Ga2LaPdPt2 (space group Cmmm); r2SCAN; R(450 nm) 44 %; R(550 nm) 58 %; R(633 nm) 58 %; R(650 nm) 58 %
Ba3CaZn3 (space group Cmcm); r2SCAN; R(450 nm) 57 %; R(550 nm) 61 %; R(633 nm) 65 %; R(650 nm) 66 %
B1 BiLa; r2SCAN+rVV10; R(450 nm) 39 %; R(550 nm) 39 %; R(633 nm) 37 %; R(650 nm) 37 %
Ge3Rh4SbSr2 (space group P-4m2); r2SCAN; R(450 nm) 42 %; R(550 nm) 49 %; R(633 nm) 60 %; R(650 nm) 61 %